DFT results

crystal, case, functional, remark, result
Ti-alloyed polar Pca2₁ HfO2 with Ti on 6.25% of cation sites, "(001) epitaxial film, +2% biaxial strain, alloy modeled by one Hf30Ti2O64 SQS, polarization reversal of 32 formula units along the lowest path found without constraints", r²SCAN+rVV10, not checked against measurements; the path passes a structure below both polar states; its saddle is one of uniform reversal, switching barrier 7.6 meV per formula unit
wurtzite AlN with Li on 8.33% of the cation sites and P on 8.33% of the cation sites, "stress-free, one quasi-random Al40Li4P4N48 cell, uniform polarization reversal through the layered hexagonal structure", LDA, not checked against measurements, "switching barrier 121.9 meV per formula unit; energy of the reversed state relative to the start, with the dopants left in place 10.0 meV per formula unit; spontaneous polarization (half the charge switched along c) 135.4 μC/cm²"
"(Zn, Ti)-codoped w-AlN with Zn on 8.33% and Ti on 8.33% of cation sites", "(0001) epitaxial film, -2% biaxial strain, alloy modeled by one Al40Zn4Ti4N48 SQS, polarization reversal of 48 formula units along the lowest path found without constraints", r²SCAN+rVV10, not checked against measurements, switching barrier 89.7 meV per formula unit
polar orthorhombic (Pca21) ZrO2, "(101) film at -3% biaxial strain, lowest unconstrained path found for polarization reversal in 32 formula units", PBEsol, not checked against measurements, switching barrier 26.6 meV per formula unit
polar orthorhombic (Pca21) Hf0.5Zr0.5O2 with Tb on 12.5% of the cation sites and compensating vacancies on 3.12% of the O sites, "stress-free, one Hf14Zr14Tb4O62 SQS, homogeneous ferroelectric reversal, oxygen shifting across the cation planes via the Pbcm phase", HSE06 on r²SCAN+rVV10 geometries, not checked against measurements, switching barrier 190.1 meV per formula unit
polar orthorhombic (Pca21) Hf0.5Zr0.5O2 with Sr on 3.12% of the cation sites and compensating vacancies on 1.56% of the O sites, "(111) film at +1% biaxial strain, one quasi-random Zr16Hf15SrO63 cell, uniform polarization reversal through the tetragonal structure", PBEsol, not checked against measurements, "switching barrier 45.2 meV per formula unit; energy of the reversed state relative to the start, with the dopants left in place 21.1 meV per formula unit; spontaneous polarization (half the charge switched along c) 47.0 μC/cm²"
"HfO2 (polar orthorhombic, No. 29) doped with Si and Sn on 6.25% and 6.25% of the cation sites respectively", "stress-free, one Hf28Si2Sn2O64 SQS, homogeneous ferroelectric reversal, oxygen shifting across the cation planes via the Pbcm phase", HSE06 on r²SCAN+rVV10 geometries, not checked against measurements; the polar phase is strongly distorted, switching barrier 210.8 meV per formula unit
wurtzite AlN with Zn on 16.7% of the cation sites and Si on 16.7% of the cation sites, "(0001) film at +2% biaxial strain, one quasi-random Al32Zn8Si8N48 cell, uniform polarization reversal through the layered hexagonal structure", r2SCAN, not checked against measurements, "switching barrier 388.3 meV per formula unit; energy of the reversed state relative to the start, with the dopants left in place 0.0 meV per formula unit; spontaneous polarization (half the charge switched along c) 129.3 μC/cm²"
polar orthorhombic (Pca21) ZrO2 with Er on 6.25% of the cation sites and compensating vacancies on 1.56% of the O sites, "(111) film at 0% biaxial strain, one quasi-random Zr30Er2O63 cell, lowest unconstrained path found for polarization reversal in 32 formula units", r2SCAN, not checked against measurements, switching barrier 28.3 meV per formula unit
wurtzite ZnO containing 8.33 at.% cadmium relative to total cations, "(0001) epitaxial film, -3% biaxial strain, alloy modeled by one Zn44Cd4O48 SQS, polarization reversal of 48 formula units along the lowest path found without constraints", LDA, not checked against measurements, switching barrier 75.3 meV per formula unit
polar orthorhombic (Pca21) HfO2 with Si on 3.12% of the cation sites and Ti on 3.12% of the cation sites, "stress-free, one quasi-random Hf30SiTiO64 cell, uniform polarization reversal with oxygen crossing the cation planes, through Pbcm", r²SCAN+rVV10, not checked against measurements, "switching barrier 174.6 meV per formula unit; energy of the reversed state relative to the start, with the dopants left in place 0.2 meV per formula unit; spontaneous polarization (half the charge switched along c) 74.3 μC/cm²"
Pca2₁ ZrO2 with an uncompensated oxygen-vacancy concentration of 3.12% of the O sublattice, "film normal (001), 0% biaxial strain, Zr32O62 supercell, collective polarization reversal by polar-spacer layer role swap", LDA, not checked against measurements, "switching barrier 45.4 meV per formula unit; energy of the reversed state relative to the start, with the dopants left in place 11.4 meV per formula unit; spontaneous polarization (half the charge switched along c) 57.9 μC/cm²"